First-principles data

Within PBE+D3, Sr₂CaF₆ [P-3m1] is found to have a volume of 15.6 Å³/atom.